{"compound": "Th2NiC2", "space_group": "I4/mmm", "method": "DFT (r2SCAN)", "density [g/cm³]": 10.39, "energy relative to competing phases [meV atom⁻¹]": -56, "energy of cohesion [eV/atom]": 6.82, "density of states at the Fermi energy [per eV per atom]": 0.26}
{"compound": "Cu2Ge2O5", "space_group": "Pnma", "method": "DFT (r2SCAN)", "V/N [Å³ per atom]": 16}
{"compound": "Ga5Ge2", "space_group": "Cmmm", "method": "DFT (r2SCAN)", "magnetization M [Bohr magnetons per atom]": 0.0}
{"compound": "Mg3Rh2H12", "space_group": "R3", "method": "DFT (r2SCAN)", "density [g/cm³]": 3.31, "energy of cohesion [eV/atom]": 2.92}
{"compound": "Co9S8", "space_group": "Fm-3m", "method": "derived from r2SCAN and from the RPA on formation and cohesion (on r2SCAN's orbitals)", "ΔEf(RPA) − ΔEf(DFT) [eV/atom]": 0.04}
{"compound": "LiHg2Ni4AlO8", "space_group": "P2/m", "method": "r2SCAN+U", "heat of formation [eV/atom]": -1.4}
{"compound": "TiSiH", "space_group": "Cmcm", "method": "DFT (r2SCAN)", "V/N [Å³ per atom]": 10}
{"compound": "Ge3SiO8", "space_group": "C2/m", "method": "AFQMC on the volume (with the RPA's size correction)", "AFQMC bulk modulus [GPa]": 255, "AFQMC atomic volume [Å³ per atom]": 8.91, "volume correction ΔV/V from AFQMC [%]": 0.0}
{"compound": "KCN", "space_group": "C2/m", "lab value": "KCN (Fm-3m): formation enthalpy -113 kJ/mol (298 K)", "method": "DFT (r2SCAN)", "heat of formation [eV/atom]": -0.3}
{"compound": "SrMo8O12 (210)", "space_group": "P4/mnc", "method": "DFT (r2SCAN)", "surface formation energy [J/m2]": 1.6}
{"compound": "Ca2CuTaO6", "space_group": "P21/c", "method": "DFT (r2SCAN)", "shear elastic modulus [GPa]": 90, "Young modulus [GPa]": 230}
{"compound": "Mg6As", "space_group": "Pmm2", "method": "DFT (r2SCAN)", "magnetization M [Bohr magnetons per atom]": 0.0}